HSE06-D3(BJ)//r²SCAN+rVV10 run on a-SiO2 (4.1 OH/nm²), reaction O-H* + Al(iBu)3 → O-Al(iBu)2* + isobutane (Al(iBu)3 = triisobutylaluminium), surface cell area 1.45 nm² (remark: not checked against measurements; one patch of a glass that a learned potential made; the reference surface relaxed to a lower form; the slab has a lower form) finished: reaction energy from the separated reactants to the adsorbed products = -3.06 eV, ΔE, separated reactants → separated products = -2.70 eV, ΔE, separated reactants → separated products, annealed surface = -2.82 eV, gaseous product desorption energy = 0.36 eV
ωB97M-V/C-PCM//B3LYP-D4 run on Zr-N bond-breaking reaction in wet etching of an oxidized zirconium nitride surface (modeled as the cluster ZrF3-NHZr(OH)3) by aqueous HF2⁻, with 3 extra explicit water molecules and 1 M etchant, route where the new group first attaches to the metal (remark: this method missed its lab check; includes the metal's uptake of water; the metal may hold too few waters; forms with a further bridge, which can be much lower, were left out) finished: ΔG(separated reactants → product complex) at 25 °C = -365.3 kJ/mol
r²SCAN+rVV10 run on amorphous WO3 with 4.1 OH/nm² (model of the native oxide on W), MoO2Cl2 adsorbed on a full inhibitor layer of butanethiol (bound by BuSH + OH* → C4H9S* + H2O; 4.1 per nm²), surface cell area 1.46 nm² (remark: one patch of a glass that a learned potential made) finished: nearest-neighbor distance from the molecule's Mo to surface O = 2.50 angstrom, Mo height of the precursor above the pristine layer's top heavy atom = -2.2 angstrom, net charge of the adsorbed molecule by Bader charge analysis = -0.04 e
r²SCAN run on monoclinic HfO2 [P21/c], interstitial F next to interstitial H, charge 0 finished: O QTAIM charge (single atom, 2.9 Å from the defect centre, higher-valued of 2 site types there) = -1.28 e, mean QTAIM charge q(O) of 2 atoms 3.1 Å from the centre of the defect = -1.29 e, O Bader charge (one atom, 3.4 Å from the defect center) = -1.34 e, O Bader charge (one atom, 3.5 Å from the defect center) = -1.37 e, Hf Bader charge (one atom, 3.7 Å from the defect center) = 2.67 e, Hf Bader charge (one atom, 4.0 Å from the defect center) = 2.64 e
rev-vdW-DF2 run on the reaction Ru(cymene)(chd)(g) + 2 CH3CH(CH3)OH(g) → Ru(s) + C6H6(g) + 2 CH3C(CH3)O(g) + 5 C2H4(g), chd: 1,3-cyclohexadiene, cymene: p-cymene (remark: this method missed its lab check, putting depositions too far uphill) finished: ΔE_elec of reaction = 3.73 eV, reaction free energy ΔG(T = 200 °C, pi = 1 bar for each gas) = -0.94 eV, reaction free energy ΔG(T = 300 °C, pi = 1 bar for each gas) = -1.81 eV, reaction free energy ΔG(T = 400 °C, pi = 1 bar for each gas) = -2.66 eV
PBEsol on HSE06 geometries run on beta-silicon nitride [P63/m], O interstitial defect paired with an O interstitial defect, charge -1, spin 1/2, about C1 symmetry, nucleus: Si with 4 N at 1.72 to 1.75 Å, 2.65 Å from the atom with the most spin (remark: the isotropic part lacks core polarization) finished: A_iso(²⁹Si) = -50.5 MHz, anisotropic part b of the silicon-29 hyperfine interaction (where A∥ = a + 2b) = -4.37 MHz
optB88-vdW//r²SCAN+rVV10 run on W(110) (clean surface), reaction AlCl3 → AlCl2* + Cl* at a full inhibitor layer of butanethiol (bound by BuSH → C4H9* + S* + ½ H2; 2.7 per nm²), surface cell area 1.48 nm² (remark: not checked against measurements; an unconfirmed saddle; the inhibitors move aside, over an unknown barrier) finished: ΔE‡ relative to the separated reactants = -1.49 eV, energy barrier with respect to the adsorbed state = 0.32 eV
RPBE//rev-vdW-DF2 run on the reaction AlClF2* → AlClF* + F* on Al/Ni-terminated NiAl(110) finished: reaction barrier measured from the adsorbed reactant = 0.74 eV, ETS relative to the gas-phase reactant = -0.42 eV
r²SCAN run on hexagonal germanium dioxide, migration of the H interstitial, path: the lowest for long-range travel, charge +1 (remark: a rival form or path lies close; not checked against measurements) finished: Em(ΔV/V0 = -1.5%, hydrostatic strain) = 0.277 eV, Em(ΔV/V0 = +1.5%, hydrostatic strain) = 0.310 eV, migration energy at -2% biaxial strain in the (001) plane = 0.252 eV, migration energy at +2% biaxial strain in the (001) plane = 0.353 eV, minimum hopping barrier among orientations at ε = -1% under uniaxial stress σ ∥ [100] = 0.275 eV, minimum hopping barrier among orientations at ε = +1% under uniaxial stress σ ∥ [100] = 0.298 eV
scalar-relativistic MP2 run on isolated neutral Li–Ir atom pair, zero of energy at infinitely separated atoms, lowest electronic state obtained (remark: not checked against measurements; lacks spin-orbit coupling, which matters here) finished: pair potential V(r) at r = 1.3 Å = 5.661 eV, pair potential V(r) at r = 1.4 Å = 3.314 eV, pair potential V(r) at r = 1.5 Å = 1.615 eV, pair potential V(r) at r = 1.6 Å = 0.372 eV, pair potential V(r) at r = 1.8 Å = -1.299 eV, pair potential V(r) at r = 2 Å = -2.130 eV
rev-vdW-DF2//PBE0-D3(BJ) run on gas-phase reaction Al2I6 → 2 AlI3 (remark: not checked against measurements) finished: 298 K dissociation enthalpy = 90.8 kJ/mol
r²SCAN+rVV10 run on trimethyl(pyrrolidino)silane adsorbed on bare Co(0001), associative (non-dissociative) adsorption at 0.68 nm⁻² (remark: at best metastable, as a reacted form is lower in r2SCAN+rVV10) finished: min. d(N–Co), adsorbate N to surface Co = 2.28 angstrom, largest Δd(Si-N) on adsorption = 0.082 angstrom, largest Δd(C-N) on adsorption = 0.047 angstrom, largest Δd(C-H) on adsorption = 0.012 angstrom